formula	case	method	remark	result
the aqueous cleavage of the Si-C bond of Si(OSiH3)2(OH)-CH3 (a cluster model of a low-k organosilicate) by NH2O⁻	3 further explicit waters, etchant at 1 mol/L, associative path	ωB97M-V/C-PCM//B3LYP-D4	this method missed its lab check; the change with temperature is unreliable; B3LYP-D4 and ωB97M-V disagree, so the saddle may be misplaced	log10 of the pseudo-first-order Eyring rate constant per bond in s⁻¹ at 80 °C and 1 mol/L etchant -9.3
the aqueous oxidation of the Si-H bond of Si(SiH3)2(OH)-H (a cluster model of silicon) by H2O2	3 further explicit waters, etchant at 1 mol/L, multistep oxidation	LC-ωPBE-D3(BJ)/SMD//B3LYP-D4	this method missed its lab check	log10 of the pseudo-first-order Eyring rate constant per bond in s⁻¹ at 25 °C and 1 mol/L etchant -12.7
the aqueous cleavage of the Si-C bond of SiF3-CH2OH (a cluster model of a low-k film, as made or after a plasma) by HF	3 further explicit waters, etchant at 1 mol/L, associative path	r2SCAN-D4/SMD//B3LYP-D4	this method missed its lab check; the change with temperature is unreliable	log10 of the pseudo-first-order Eyring rate constant per bond in s⁻¹ at 80 °C and 1 mol/L etchant -3.8
the aqueous cleavage of the Si-O bond of Si(OH)3-OSi(NH2)3 (a cluster model of silicon oxynitride) by acid hydrolysis with H3O⁺	3 further explicit waters, etchant at 1 mol/L, associative path	LC-ωPBE-D3(BJ)/SMD//B3LYP-D4	this method missed its lab check; the change with temperature is unreliable	log10 of the pseudo-first-order Eyring rate constant per bond in s⁻¹ at 80 °C and 1 mol/L etchant -1.6; log10 of the pseudo-first-order Eyring rate constant per bond in s⁻¹ at 160 °C and 1 mol/L etchant 0.7